First-principles data

When Ge substituting for As (site 1 of 4) in Ga2NAs (P3m1) (8.33% Ge) is calculated with vdW-DF2, the density of states within about 0.4 eV of the Fermi level is 0.128 states/eV per atom.
When substitutional In on the Si site (next to 3 Mo, 5 Si and 2 W) in W₂MoSi₆ (Fmmm) (1 in 18) is calculated with DFT (PBEsol), the density of states within about 0.4 eV of the Fermi level is 0.204 states/eV per atom.